{"formula": "tetragonal Cd2Au2La", "sg": "I4/mmm", "xc": "r2SCAN", "crystallographic density Dx [g/cm³]": 10.72, "E_compound − E_competing phases [meV/atom]": -8, "crystal binding energy relative to isolated atoms [eV/atom]": 3.19, "density of states at the Fermi energy [per eV per atom]": 0.51}
{"formula": "CdSiO3", "sg": "R-3", "xc": "r2SCAN", "crystallographic density Dx [g/cm³]": 6.05, "E_compound − E_competing phases [meV/atom]": 153, "crystal binding energy relative to isolated atoms [eV/atom]": 5.04, "observed": "CdSiO3 (phase not stated): density = 4.9 g/cm³"}